{"compound": "cadmium gallate", "space_group": "R3m", "method": "HSE06", "K0 [GPa]": 176}
{"compound": "ordered Cd0.25Zn0.75S0.25Se0.75", "space_group": "Cm", "method": "PET-OMat-S (machine-learned potential)", "K0 [GPa]": 55}
{"compound": "C10H9IN2O", "space_group": "P-1", "method": "rVV10", "K0 [GPa]": 13}
{"compound": "Ge4Ru7", "space_group": "Imm2", "method": "MACE-MPA-0 (machine-learned potential)", "K0 [GPa]": 197}